DFT results

Co(iPr-dad)2 adsorbed on Si-terminated CoSi2(111) precovered with 4.0 I per nm², 1.49 nm² cell, iPr-dad: 1,4-diisopropyl-1,4-diazabutadiene by optB88-vdW//rev-vdW-DF2 (remark: the same calculation in rev-vdW-DF2 missed its lab check on clean surfaces) => binding energy to the surface (negative if bound) -1.67 eV, change in E_ads with respect to the pristine surface (positive = less strongly bound) 0.04 eV
polar orthorhombic (Pca21) Hf0.5Zr0.5O2 with Ti on 6.25% of the cation sites, (111) film at -1% biaxial strain, one quasi-random Hf15Zr15Ti2O64 cell, uniform polarization reversal through the tetragonal structure by DFT-PBEsol (remark: not checked against measurements) => energy barrier for polarization reversal 54.8 meV per formula unit, total energy change on polarization reversal with the dopant configuration frozen 0.9 meV per formula unit, Ps along c (ΔP/2) 56.8 μC/cm2